DFT results

crystal	space group	system	functional	remark	result
Sc6NiPt3Cu6	P-6	under an applied pressure of 6 GPa	HSE06	-	density of states within about 0.4 eV of the Fermi level 0.488 states/eV per atom
C8H20Cu2I2N4S4	P-1	under an applied pressure of 1 GPa	DD-RSH-CAM	doubtful: the cell may not be fully relaxed	calculated smallest direct gap 4.711 eV
gallium(III) sulfide	I41md	-1% uniaxial strain parallel to [001]	mTASK	-	mean electron effective mass 0.68 electron masses
Ti5Zn3	Cmmm	-	PBEsol	-	elastic Debye temperature 402.9 K